Simulation summary

[HSE06] non-crystalline In-Ga-Zn oxide with In, Ga and Zn in a 2:1:1 molar ratio (remark: a learned potential made the glass; this method's gaps are too narrow, to judge by measurements; larger cells give narrower gaps): calculated gap with band-tail states included = 2.33 eV
[DD-PBE0 on HSE06 geometries] beta-Ga₂O₃ (C2/m), As substituting for O, charge +2, spin 1/2, on the O site with 3 Ga at a mean 1.91 Å, about C1 symmetry, nucleus: Ga with 4 O at 1.82 to 1.89 Å, 3.06 Å from the atom with the most spin (remark: this charge is never the stable one; the isotropic part lacks core polarization): gallium-69 contact hyperfine constant = -23.1 MHz, anisotropic part (A∥ − a_iso)/2 of the ⁶⁹Ga hyperfine interaction = 0.74 MHz
[r2SCAN] amorphous multicomponent oxide with In, Ga and Zn cations in a mole ratio of 1:2:1, O atom (bonded to 1 In and 3 Ga; 3.30 Å from the defect) at an O vacancy (charge 0; the missing O was bonded to 1 In and 2 Ga; nearest metals In at 1.6 Å, Ga at 1.7 Å, Ga at 2.1 Å, Ga at 3.5 Å and Ga at 3.7 Å) (remark: not checked against measurements; a learned potential made the glass; with the core hole its sign may differ): initial-state O 1s core-level shift (CLS) from the mean O binding energy in the defect-free film = -0.10 eV, initial-state ΔBE(O 1s) vs. the same atom without the defect = -0.05 eV
[optB88-vdW//rev-vdW-DF2] the reaction TiCl4* → TiCl3* + Cl* on Si-terminated C54-TiSi2(111) precovered with 17.6 Ti per nm², 1.36 nm² cell (remark: the same calculation in rev-vdW-DF2 missed its lab check on clean surfaces' barriers; the program warned about an electronic state): saddle-point energy with respect to the gaseous reactant = -5.76 eV, TS energy shift, covered minus clean surface, gas-referenced = -5.17 eV
[HSE06-D3(BJ)//r²SCAN+rVV10] clean Si(001)-2×1, strained by −1.5% in its plane, neutral Sb atom on Si's site, 2.29 nm² cell (remark: r2SCAN+rVV10 missed its lab check; its electronic state is in doubt; may include the trapping of the dopant's carrier): ΔE_seg (L9 → L1, surface layer), <0 favourable = -1.68 eV, second-layer (first subsurface layer) segregation energy, referenced to the ninth layer, negative if favourable = -0.48 eV, segregation energy from layer 9 to layer 3 (between dimer rows), negative if favorable = -0.32 eV, segregation energy from the ninth to the third atomic layer (under a dimer row), negative if favourable = -0.13 eV, segregation energy from layer 9 to layer 4 (between dimer rows), negative if favorable = -0.32 eV, energy change on moving the atom from the ninth to the fourth layer, beneath a dimer row = -0.21 eV
[rev-vdW-DF2] Mo₂N(001) slab (β phase, Mo/N termination) with MoONCl adsorbed: shortest bond between an Mo atom of the adsorbate and an Mo atom of the surface = 2.54 Å, shortest adsorbate-to-substrate N–Mo bond distance = 2.07 Å, shortest adsorbate-to-substrate O–Mo bond distance = 2.03 Å, adsorbate Mo–Cl bond length = 2.30 Å, adsorbate Mo–N bond length = 1.83 Å, adsorbate Mo–O bond length = 1.83 Å
[ωB97X-D3(BJ)] gaseous NbCl5(PH3), name: pentachloro(phosphine)niobium: ∠(Cl–Nb–P)_max = 176 degrees
[rev-vdW-DF2] CH₃CH(CH₂)OH(ads) → CH₃C(CH₂)OH(ads) + H(ads) on the Mo(110) surface (remark: this method missed its lab check): activation barrier relative to the adsorbed reactant = 0.25 eV
[rev-vdW-DF2] CH3O adsorbed on Ru/Si-terminated CsCl-type RuSi(110): q_Bader(ads) = -0.81 e, work function shift on adsorption at 1 adsorbate per 0.97 nm² = -0.21 eV, highest harmonic vibrational frequency of the adsorbate = 3019 cm-1
[r2SCAN] W (Im3̄m), free-standing (110) slab, 0.67 nm thick,, 3 atomic layers thick, top surface covered by an ordered fluorine overlayer at 7 atoms nm⁻²: adsorption height of F relative to the highest film atom = 1.58 Å, shortest F–W adsorbate–substrate distance = 2.13 Å
[ωB97M-V//ωB97X-D3(BJ)] gas-phase dissociation SiMeF2⁻ → SiF2 + CH3⁻ (remark: not checked against measurements): ΔE of dissociation at 0 K = 3.29 eV
[transition-state theory on rev-vdW-DF2//r²SCAN+rVV10] clean TiN(100) surface, reaction [C4H7O]* + Hf(NMe2)4 → NMe2* + [C4H7O]Hf(NMe2)3* (Hf(NMe2)4 = tetrakis(dimethylamido)hafnium) at a full inhibitor layer of butanal (bound by butanal → C4H7O* + ½ H2; 5.6 per nm²), 1.78 nm² periodic slab, gas held at 10 Pa (remark: not checked against measurements; from a constrained structure, not a true saddle; with estimated vibrations): kB T² d ln k/dT for the reaction from the adsorbed state at 250 °C = 3.89 eV, log10 of the first-order rate constant for reaction of the adsorbed species, in s⁻¹, at 250 °C = -29.7, log10 of the reactive sticking probability at 250 °C = -44.1